| Compound | Case | Functional | Remark | Mean Nb polar displacement ⟨u$_a$⟩ [Å] | Mean Nb polar displacement along the b axis [Å] | Average polar displacement of Nb along c [Å] |
|---|---|---|---|---|---|---|
| perovskite polymorph of KNbO$_3$ | R3m phase, (110) film, biaxial strain of 0%, a ≤ b in pseudocubic notation | DFT (LDA) | not checked against measurements; one mode may be slightly unstable | 0.080 | 0.079 | 0.079 |